We ran DFT-PBEsol on hcp Ca and found that its lattice constant a is 3.8493 Å and its lattice constant c is 6.357 Å. In the lab, Ca (P63/mmc) shows a = 3.98, c = 6.52 Å (β, hcp).

When a substitutional germanium impurity at the titanium site in TiSi2 in Fddd (chemical-potential range limited by precipitation of the pure elements or by vacancies forming spontaneously, without other compounds as competing phases) is calculated with optB86b-vdW on r2SCAN geometries (remark: not checked against measurements), the solution energy (Ti-rich, Ge from bulk Ge) is 4.54 eV and the solution energy (Si-rich, Ge from bulk Ge) is 2.88 eV.

When the metathesis reaction HfCl4 + Al(C2H5)3 → Hf(C2H5)Cl3 + Al(C2H5)2Cl in the gas phase is calculated with PBE0-D3(BJ)//ωB97X-D3(BJ) (remark: not checked against measurements; a lower saddle may exist), the transition-state enthalpy at 298 K (relative to the separated reactants, singlet path, step 2 of 2) is -18.3 kJ/mol.

When IrAl in Pm-3m is calculated with DFT-r2SCAN (remark: not checked against measurements), the bulk ballistic conductance per area at 300 K (along [011]) is 0.306 ×10¹⁵ S/m².

When gaseous Ti(C5Me5)(OMe)⁻ (doublet, anion of: methoxo(pentamethylcyclopentadienyl)titanium) is calculated with PBE0-D3(BJ)//ωB97X-D3(BJ) (remark: a ground state's spin is unsure; more diffuse functions might bind the anion more), the electronic energy of the quartet relative to the doublet is -0.06 eV.

We ran r2SCAN+rVV10 on the reaction Si(nPr)(OMe)3 → C6H15O3Si* + H* (by C-H scission; Si(nPr)(OMe)3 = trimethoxy(propyl)silane) on pristine Pt(111) (simulation cell cross-section 1.07 nm²) (remark: its electronic state is in doubt) and found that its Bader charge of the reacting Pt atom at the transition state is 0.01 e, its Bader charge of the reacting C atom at the transition state is -0.87 e and its Bader charge of the reacting H atom at the transition state is 0.10 e.

When H atom elimination from SnH2Br2 upon gas-phase electron capture to leave the SnHBr2⁻ anion is calculated with CCSD(T)//ωB97X-D3(BJ) (remark: not checked against measurements), the thermochemical threshold energy at 0 K is -0.32 eV.

We ran transition-state theory on optB88-vdW//r2SCAN+rVV10 on the reaction O-H* + HfCp(NMe2)3 → O-Hf(C5H5)(NMe2)2* + HNMe2 (HfCp(NMe2)3 = (cyclopentadienyl)tris(dimethylamido)hafnium) at a full inhibitor layer of trimethoxy(phenyl)silane (bound by SiPh(OMe)3 + H* → SiC8H11O2* + CH4O; 2.1 per nm²), less one molecule per cell, on amorphous SiO2 with 4.1 OH per nm² (1.45 nm² cell, gas at 10 Pa) (remark: not checked against measurements; one patch of a glass that a learned potential made; the reference layer relaxed to a lower form; the slab has a lower form; with estimated vibrations) and found that its log10 of the net rate per site in s⁻¹, ignoring competing reactions (150 °C) is 4.1, its log10 of the net rate per site in s⁻¹, ignoring competing reactions (250 °C) is 4.1 and its log10 of the net rate per site in s⁻¹, ignoring competing reactions (350 °C) is 4.0.

We ran DFT-r2SCAN on an O atom (bonded to 1 Ga and 2 Zn; 3.56 Å from the defect) at interstitial H (charge +1; as a hydroxyl; nearest metals Zn at 2.4 Å, Zn at 2.6 Å, Zn at 2.6 Å, Zn at 3.0 Å and Ga at 3.0 Å) in non-crystalline Ga-Zn oxide of metal composition Ga:Zn = 1:5 (remark: such values missed their lab check; a learned potential made the glass) and found that its quadrupole coupling C_Q of ¹⁷O is 5.10 MHz and its field-gradient asymmetry η is 0.67.

When AlN(10-10), with one NH2 on each top Al and one H on each top N, after adsorbing 1.1 HCl per nm² (0.93 nm^2 surface supercell) is calculated with r2SCAN+rVV10, the shift of the vacuum level from the unmodified surface (against the potential deep in the slab) is 0.44 eV.

When gaseous Si(NMe2)3(NiPr2) is calculated with PBE0-D3(BJ), the dipole moment is 0.29 D, the HOMO energy is -5.77 eV, the calculated HOMO-LUMO gap is 5.53 eV, the zero-point energy is 1171.7 kJ/mol, the standard entropy at 298 K is 654 J/(mol K) and the harmonic wavenumber of the strongest infrared band is 2975 cm-1.

When dissociative electron ionisation of an isolated HOCO molecule into CO2⁺, atomic hydrogen and 2 outgoing electrons (parent molecule: hydroxyformyl radical) is calculated with CCSD(T)//ωB97X-D3(BJ) (remark: not checked against measurements), the thermochemical threshold energy at 0 K is 13.68 eV.